Calculated properties

According to r2SCAN meta-GGA, La2Rh3Al (R-3m) has a cell volume per atom of 19.2 A^3/atom.

According to BEEF-vdW, As2O2Se (I4/mmm) has a cell volume per atom of 15.0 A^3/atom.